First-principles data

[r2SCAN+rVV10 with independent particles and r2SCAN+rVV10's gap] rhombohedral Na4HgP2 (space group R-3m, #166): IPA optical dielectric constant = 6.37, variation of the optical absorption onset with polarisation = 0.17 eV
[DFT-HSE06] tetragonal K2PdH2 (space group I4/mmm, #139): theoretical E_gap = 1.51 eV
[DFT-r2SCAN] LiAsF6 (space group R-3): net spin moment = 0.00 μB per atom
[DFT-r2SCAN] tetragonal BaIr2Si2 (space group I4/mmm, #139): electron-phonon resistivity at 300 K = 17.0 μΩ·cm
[Boltzmann equation in PBEsol] tetragonal ordered Ba0.5Sr0.5Be2N2 (space group P4/m, #83), temperature: 300: isotropic average of κph at T = 300 K from the Peierls-Boltzmann equation at the PBEsol level = 7.28 W/m-K
[linear response in PBEsol] tetragonal Zr2TiAlH (space group P4/mmm, #123): electron-phonon coupling constant = 0.59
[DFT-r2SCAN] tetragonal potassium azide (space group P4/mmm, #123): formation energy from the elements = -0.17 eV atom⁻¹; vs lab value: KN3 (I4/mcm): formation enthalpy = -0.33 kcal/mol
[r2SCAN+rVV10] orthorhombic potassium ditelluride (space group Immm, #71): theoretical smallest direct band-gap energy Eg,dir = 1.11 eV